Calculated properties

Formula  Space group  Case  Theory  Result
NdMgPO  R-3m  -  TASK  maximum local spin moment 2.887 Bohr magnetons
tetragonal ordered CdS0.25Se0.5Te0.25  P-4m2, tetragonal  ε_[001] = -1%, uniaxial  Stillinger-Weber (force field)  atomic volume 28.3 Å³/atom
trigonal strontium lead hafnium oxide (Sr3PbHf2O9)  P-3m1, trigonal  -  HSE06  photon energy at which the absorption coefficient reaches 10 μm⁻¹ 5.330 eV; optical reflectance for 589 nm light 10.87 %; real part of the complex refractive index at 589 nm 1.984; extinction coefficient κ (λ = 589 nm) 0.000; real part of the complex refractive index at 193 nm 2.185; extinction coefficient κ (λ = 193 nm) 0.209
monoclinic barium strontium magnesium oxide (BaSr2Mg3O6)  C2, monoclinic  shear strain of +3% between the [100] and [010] directions  r2SCAN+D3(BJ)-ATM+SOC  mh* (harmonic average over directions) 2.917 m_e